At the DFT-HSE06 level, a tantalum-for-aluminum substitution in InAl3As4 in P-43m (atomically ordered alloy) shows a nearest-neighbour distance d_NN of Ta (neighbour: As), charge +2 of 2.47 Å, a magnitude of the Ta displacement from its lattice site for defect charge +2 of 0.02 Å, a nearest-neighbour distance d_NN of Ta (neighbour: As), charge +1 of 2.51 Å, a magnitude of the Ta displacement from its lattice site for defect charge +1 of 0.01 Å, a nearest-neighbour distance d_NN of Ta (neighbour: As), charge 0 of 2.54 Å and a magnitude of the Ta displacement from its lattice site for defect charge 0 of 0.01 Å.